Calculated properties

* scheelite GeHfO₄: r2SCAN meta-GGA elastic stiffness c33 342.0 GPa, elastic stiffness c44 84.85 GPa
* cubic ITl (Pm-3m, cubic): DFT-LDA (remark: doubtful) direction-averaged hole mass mh (harmonic mean) 0.261 m₀
* tetragonal MgO₆Sn₅ (P4mm, tetragonal): HSE06@PBE theoretical band gap 0.9 eV
* monoclinic BrCaCl (P2/m, monoclinic), under biaxial strain of -2.4% in the (001) plane: DFT (PBEsol) (remark: without LO-TO splitting) highest Γ-point phonon frequency 239 1/cm
* rhombohedral ordered AlTe₀.₅Se₀.₅ (R3m, rhombohedral): PBE+D3(BJ) ρ_calc 3.939 g/cm^3, average nearest-neighbor distance 2.549 angstrom, lattice parameter a 3.903 angstrom, mean bond length between the Al site and its 4 nearest neighbours 2.565 angstrom
* NbP (I41md), -3% biaxial strain in the (110) plane, other dimensions held: DFT (PBEsol) lowest zone-center optical phonon frequency (negative if imaginary) 197.6 1/cm
* Bi2ScAlO6 (P4/mmm): LAK theoretical band gap 1.4 eV
* NaLiTaNbO6 (R3): vdW-DF-cx theoretical minimum vertical band gap 3.056 eV